First-principles data

We ran rev-vdW-DF2 on orthorhombic WF6 (remark: has imaginary modes) and found that its shortest F-F distance is 2.615 Å and its shortest F-W distance is 1.851 Å.

When PtF4 (Fdd2, no. 43) is calculated with rev-vdW-DF2 (remark: has imaginary modes), the shortest F-F distance is 2.760 Å and the shortest F-Pt distance is 1.892 Å.